r²SCAN+U predicts that Mn2Ba3O5F2 [No. 139] has a formation energy of -2.94 eV/atom.